r²SCAN run on amorphous InGaZnO4 (a-InGaZnO4), Ga atom (with a share of the trapped electrons; neighbours O at 1.94, 1.94, 1.96 and 2.03 Å; nearest metal Ga at 2.49 Å; 2.66 Å from the defect) at an O vacancy holding one H (charge -1; as H on metal; the missing O was bonded to 2 Ga and 1 Zn; nearest metals Ga at 1.9 Å, Zn at 2.1 Å, Ga at 2.7 Å, Ga at 3.1 Å and Zn at 3.4 Å) (remark: not checked against measurements; a learned potential made the glass; it may ionize in a larger cell; metals trap two of the electrons, and in HSE06 such forms are almost never as stable as charge +1; without the cell's charged background, about 0.2 eV higher per unit of positive charge; with the core hole its sign may differ) finished: Ga 1s XPS binding energy shift (initial-state approximation) referenced to the mean of all Ga sites in the defect-free film = -0.10 eV, Ga 1s binding energy shift in the initial-state approximation, relative to the same atom without the defect = -0.26 eV